Simulation summary

[HSE] indium gallium zinc oxide (InGaZnO4) (No. 10), gallium–nitrogen complex (Ga_Zn–N_O), ordered cation arrangement, most stable geometry at each charge q (remark: its two charges lie on unlike sites or axes; not checked against measurements): ε(0/+1) − E_v = 1.43 eV, pressure coefficient of ε(+1/0) − E_V = -23 meV/GPa, pressure coefficient of E_C − ε(+1/0) = 47 meV/GPa
[G₀W₀@r2SCAN + r2SCAN relaxation energies] hafnium dioxide (HfO2) (No. 29), substitutional palladium on the hafnium site (Pd_Hf) (remark: less sure for a partly filled d or f shell; the host's gap may be too narrow; not converged with the cell's size; not checked against measurements): ε(−1/0) − E_v = 2.10 eV, ε(−4/−3) − E_v = 4.43 eV
[HSE06 + a hydrogenic model with r2SCAN's band mass] C40 moly disilicide, arsenic interstitial (As_i) (remark: an unsure finite-size correction; a lower state may be missing; this method missed its lab check): ε(−1/0) − E_v = 0.00 eV, E_c − ε(−1/0) = 0.54 eV
[r2SCAN+rVV10 on r2SCAN geometries] copper interstitial in amorphous SiBCN with 8% hydrogen, average of the lowest-energy sites of the cells (remark: not checked against measurements; the glass is a bond-switching model; the guest binds to a flaw of the glass in some cells; an electronic state is unsure): ε(+1/+2) − E_v = 0.34 eV
[DD-RSH-CAM] alpha-arsenic(III) telluride (No. 12), substitutional sodium on the arsenic site (Na_As), 4i lattice site, nearest-neighbour shell of 3 Te atoms, mean separation 2.66 Å (remark: a lower state may be missing; spin-orbit coupling matters here, and is left out; this method missed its lab check): ε(−2/0) − E_v = 0.16 eV, E_c − ε(−2/0) = 0.45 eV
[rev-vdW-DF2] OH on Se's site in free-standing monolayer 1T-SnSe2 (remark: a shallow level, mostly set by the cell's size; depends on the cell's size; such values missed their lab check): ε(0/+1) − E_v = 0.38 eV, E_c − ε(0/+1) = 0.33 eV, CTL (+1/0) w.r.t. vacuum = -5.79 eV
[r²SCAN] diamond cubic Si (Fd-3m), Tc on Si's site, in its lowest form at each charge (remark: one charge would lose its carrier to a band): ε(0/+1) − E_v = -0.15 eV, pressure coefficient of ε(+1/0) − E_V = -12 meV/GPa, pressure coefficient of E_C − ε(+1/0) = -5 meV/GPa; vs experiment: Si (Fd-3m): defect level below the conduction band 0.35 eV (for Tc, donor)
[rev-vdW-DF2] single-atom Se adsorbate on free-standing penta-PdSe2 monolayer (remark: such values missed their lab check): ε(0/+1) − E_v = -0.72 eV, E_c − ε(0/+1) = 2.11 eV, CTL (+1/0) w.r.t. vacuum = -6.32 eV, ε(−1/0) − E_v = 1.67 eV, E_c − ε(−1/0) = -0.28 eV, CTL (0/-1) w.r.t. vacuum = -3.93 eV
[HSE] N on O's site in amorphous In-Ga-Zn oxide (In:Ga:Zn = 2:2:1), at an O site originally bonded to Ga at 1.93 Å, In at 2.09 Å, Zn at 2.15 Å, In at 2.15 Å (remark: a learned potential made the glass; not checked against measurements, and a related check on crystals missed; one site in one model): ε(−1/+1) − E_v = 1.69 eV
[HSE] wurtzite AlN (P63mc), Na on Al's site (remark: the host's gap may be too narrow): ε(−2/−1) − E_v = 1.82 eV, E_c − ε(−2/−1) = 3.78 eV
[HSE] Mo on Te's site beside a vacancy of Te in the same plane in free-standing monolayer 2H-MoTe2 (remark: the defect holds the carrier little better than the perfect sheet does; such values missed their lab check): ε(−2/−1) − E_v = 1.67 eV, E_c − ε(−2/−1) = -0.10 eV, CTL (-1/-2) w.r.t. vacuum = -3.55 eV
[DD-r2SCAN] bixbyite In2O3 (Ia-3), Al on In's site next to C on O's site, in its lowest form at each charge (remark: not checked against measurements): ε(+2/+4) − E_v = 2.73 eV, pressure coefficient of ε(+4/+2) − E_V = -20 meV/GPa, pressure coefficient of E_C − ε(+4/+2) = 56 meV/GPa
[DD-RSH-CAM] HfZrO4 (P-1), C on O's site, an ordered alloy, on the 2i site with 1 Hf + 2 Zr + 1 O neighbours at a mean 2.20 Å: ε(+3/+4) − E_v = 3.25 eV, E_c − ε(+3/+4) = 3.26 eV, ε(+1/+3) − E_v = 3.71 eV, E_c − ε(+1/+3) = 2.81 eV
[r2SCAN with HSE06 band edges] magnesium aluminium oxide spinel (No. 227), substitutional chromium on the magnesium site (Cr_Mg) (remark: less sure for a partly filled d or f shell; the host's gap may be too narrow; this method missed its lab check): ε(+1/+2) − E_v = 2.68 eV, E_c − ε(+1/+2) = 4.50 eV, ε(0/+1) − E_v = 4.10 eV, E_c − ε(0/+1) = 3.08 eV, ε(−1/0) − E_v = 6.10 eV, E_c − ε(−1/0) = 1.08 eV
[DD-RSH-CAM] beta-gallia, phosphorus interstitial (P_i) (remark: a lower state may be missing; an unsure finite-size correction; the host's gap may be too wide; this method missed its lab check): ε(+3/+5) − E_v = 3.76 eV, E_c − ε(+3/+5) = 1.98 eV
[HSE] Si substitutional at the W site of freestanding single-layer 2H-WSe2 (remark: a charge is only barely stable; such values missed their lab check): ε(0/+1) − E_v = 0.05 eV, E_c − ε(0/+1) = 2.02 eV, CTL (+1/0) w.r.t. vacuum = -5.42 eV